First-principles data

InAlO3 (space group R3m, rhombohedral), -2.25% biaxial strain in the (10-10) plane | GGA-PBE | frequency of the lowest Γ-point optical mode (negative values denote imaginary frequencies): 180.3 1/cm
rock-salt InN (space group Fm-3m), on the lattice of ScN | GGA-PBEsol | G_VRH: 145.0 GPa | Hill-averaged Young's modulus: 374.8 GPa | elastic stiffness c11: 508.8 GPa | elastic stiffness c12: 196.3 GPa | elastic stiffness c44: 138.0 GPa
ordered Sn0.25Ge0.75 (space group Cm, monoclinic) | PBE+SOC | calculated energy band gap: 0.00 eV
AuAg2Bi2 (space group Cmce, orthorhombic) | GGA-PBEsol | calculated energy band gap: 0.00 eV
SnGe2SeTe2 (space group P3m1) | r²SCAN | CBM effective mass: 0.25 mₑ
RuCoAl2 (space group Fm-3m, cubic), -2.4% uniaxial strain along [111] | GGA-PBE | volume per atom: 12.5 Å³/atom
K2TaNbO6 (space group Amm2, orthorhombic), -0.75% biaxial strain in the (001) plane | GGA-PBEsol | distance from Nb to its farthest first-shell neighbor: 2.153 Å | strain component in the direction normal to (001): 0.698 %
TiSi2O6 (space group C222, orthorhombic), P2 order with 33% unlike pairs | DFT-LDA | volume per atom: 15.3 Å³/atom